Calculated properties

Within G0W0 with spin-orbit coupling, TiSnF6 [Fm-3m, no. 225] is found to have a theoretical bandgap energy of 5.66 eV.